Simulation summary

When RuSi2 (Fm-3m) is calculated with r²SCAN, the lowest optical phonon frequency at Γ (imaginary shown as negative) is 259.7 1/cm. We ran PBEsol on InGa$_{3}$Al$_{2}$P$_{6}$ (R3) and found that its lowest optical phonon frequency at Γ (imaginary shown as negative) is 68.77 1/cm. We ran SevenNet-l3i5 (machine-learned potential) on BaAl$_{2}$TiO$_{6}$ (P4/mmm) and found that its lowest optical phonon frequency at Γ (imaginary shown as negative) is -377.0 1/cm. We ran PET-OMat-S (machine-learned potential) on Fe$_{4}$Co$_{3}$Pd (P4/mmm) and found that its lowest optical phonon frequency at Γ (imaginary shown as negative) is 93.97 1/cm. When β-anhydrous magnesium chloride (P$\bar{3}$m1) is calculated with rVV10, the lowest optical phonon frequency at Γ (imaginary shown as negative) is 154.1 1/cm. We ran PBE on B19 TiPd (under uniaxial strain of +4.5% in the [010] direction, other dimensions fixed) and found that its lowest optical phonon frequency at Γ (imaginary shown as negative) is 73.54 1/cm. When rocksalt titanium(IV) carbide (under uniaxial strain of +2% in the [001] direction) is calculated with MACE-MPA-0 (machine-learned potential), the lowest optical phonon frequency at Γ (imaginary shown as negative) is 413.1 1/cm. When lithium metathioborate (R3m) is calculated with PBE, the lowest optical phonon frequency at Γ (imaginary shown as negative) is 125.5 1/cm. We ran MACE-MPA-0 (machine-learned potential) on cupric selenide (P4$_{2}$/mmc) and found that its lowest optical phonon frequency at Γ (imaginary shown as negative) is 110.4 1/cm. When rutile-type ZrO2 (P42/mnm) (+3.6% biaxial strain in the (001) plane, other dimensions held) is calculated with PBE, the lowest optical phonon frequency at Γ (imaginary shown as negative) is 83.81 1/cm. We ran PBE on cubic antiperovskite Ba$_{3}$NSb (remark: doubtful) and found that its lowest optical phonon frequency at Γ (imaginary shown as negative) is -137.2 1/cm. When InGa$_{2}$As$_{2}$Sb (P3m1) is calculated with PBE+D3(BJ), the lowest optical phonon frequency at Γ (imaginary shown as negative) is 31.21 1/cm. We ran PBEsol on Al5P2As2Sb (I-4m2) and found that its lowest optical phonon frequency at Γ (imaginary shown as negative) is 58.85 1/cm. We ran LDA on hcp elemental lithium (P6$_{3}$/mmc) and found that its lowest optical phonon frequency at Γ (imaginary shown as negative) is 138.1 1/cm. When 2H delafossite silver indium oxide (under biaxial strain of -1% in the (0001) plane) is calculated with PET-OMAD-S+D3(BJ) (machine-learned potential), the lowest optical phonon frequency at Γ (imaginary shown as negative) is 23.18 1/cm. When InGa3As3Sb (Pmm2) is calculated with PET-OMat-S (machine-learned potential), the lowest optical phonon frequency at Γ (imaginary shown as negative) is 44.74 1/cm. We ran MACE-MPA-0 (machine-learned potential) on CdZnGe$_{2}$O$_{6}$ (R3) and found that its lowest optical phonon frequency at Γ (imaginary shown as negative) is 85.24 1/cm. We ran PBEsol+D3(BJ) on InGaN$_{2}$ (P3m1) and found that its lowest optical phonon frequency at Γ (imaginary shown as negative) is 99.40 1/cm. We ran PET-OMat-S (machine-learned potential) on Ta$_{5}$CrC$_{3}$N$_{3}$ (Imm2) and found that its lowest optical phonon frequency at Γ (imaginary shown as negative) is 88.76 1/cm. When otavite (cadmium(II) carbonate) (R$\bar{3}$c) (under biaxial strain of +4.5% in the (0001) plane) is calculated with PBEsol, the lowest optical phonon frequency at Γ (imaginary shown as negative) is 99.09 1/cm, the average high-frequency dielectric constant is 3.495, the direction-averaged n(0) is 1.869 and the signed birefringence (n$_{ε}$ − n$_{ω}$) is -0.312. In experiments on unstrained CdCO3 (otavite, calcite type, R-3c), the refractive index is 1.612 (at 589 nm, along c). When SnO (Pmn21) (-2% biaxial strain in the (010) plane) is calculated with rVV10, the lowest optical phonon frequency at Γ (imaginary shown as negative) is 93.35 1/cm. We ran PBEsol on calcium diiodide (Pnnm) (under uniaxial strain of +1.6% in the [010] direction, other dimensions fixed) and found that its lowest optical phonon frequency at Γ (imaginary shown as negative) is 30.85 1/cm, its average high-frequency dielectric constant is 3.941 and its direction-averaged n(0) is 1.985. When unstrained CaI2 (P-3m1) is measured, the refractive index is 1.8 (at 410 nm). We ran SevenNet-0 (machine-learned potential) on Cu$_{4}$In$_{7}$Sb (R3m) and found that its lowest optical phonon frequency at Γ (imaginary shown as negative) is 20.17 1/cm. When Ti$_{3}$Ta$_{3}$C$_{4}$Si$_{2}$ (P3m1) is calculated with SevenNet-0 (machine-learned potential), the lowest optical phonon frequency at Γ (imaginary shown as negative) is 48.66 1/cm. We ran PBEsol on greenockite (cadmium monosulfide) (shear strain of +4.5% between the [0001] and [1$\bar{1}$00] directions) and found that its lowest optical phonon frequency at Γ (imaginary shown as negative) is 41.81 1/cm. We ran PBE on a two-dimensional (2D) nanosheet of indium(II) telluride (in-plane strain: -1%, biaxial) and found that its lowest optical phonon frequency at Γ (imaginary shown as negative) is 31.23 1/cm. We ran PET-MAD-S 1.6 (machine-learned potential) on TiSi2C3 (P63mc) and found that its lowest optical phonon frequency at Γ (imaginary shown as negative) is 91.07 1/cm. We ran r²SCAN on Pb$_{3}$S$_{2}$Se (P$\bar{3}$m1) and found that its lowest optical phonon frequency at Γ (imaginary shown as negative) is 43.08 1/cm. We ran PBE+D3(BJ) on Al$_{2}$TeSe (R3m) and found that its lowest optical phonon frequency at Γ (imaginary shown as negative) is 54.23 1/cm. We ran optB88-vdW on tausonite (strontium titanium trioxide) (under uniaxial strain of +2% in the [001] direction) and found that its lowest optical phonon frequency at Γ (imaginary shown as negative) is -184.3 1/cm. We ran WC on Na$_{3}$Au (Fm$\bar{3}$m) and found that its lowest optical phonon frequency at Γ (imaginary shown as negative) is 68.58 1/cm. We ran SevenNet-l3i5 (machine-learned potential) on TaNbAsP (Cm) and found that its lowest optical phonon frequency at Γ (imaginary shown as negative) is 106.0 1/cm.